Calculations on an In atom (bonded to 6 O; 3.04 Å from the defect) at interstitial H (charge +1; as a hydroxyl; nearest metals Zn at 2.3 Å, In at 2.4 Å, Ga at 2.5 Å, Zn at 2.7 Å and In at 3.0 Å) in amorphous In-Ga-Zn oxide (In:Ga:Zn = 4:2:3) with LAK on r²SCAN geometries (remark: such values missed their lab check, which had only other elements; a learned potential made the glass; includes a lasting rearrangement of the glass) yield a quadrupole coupling C_Q of ¹¹⁵In of -210 MHz.